First-principles data

Crystal; Symmetry; Functional; Result
Cd3Hg3SeTe5; Cm; GGA-PBEsol; volume 33.5 Å³/atom
BaNi5As3; Cmcm; GGA-PBE; "lattice constant a 3.806 Å; lattice constant b 12.33 Å; lattice constant c 12.08 Å"